Computed values

| compound | space group | system | theory | volume change [%] |
|---|---|---|---|---|
| kesterite copper zinc tin selenide | - | under an applied pressure of 1 GPa | DFT (PBE) | -1.691 |
| PbHfCO | P3m1 | under an applied pressure of 1.5 GPa | rev-vdW-DF2 | -1.625 |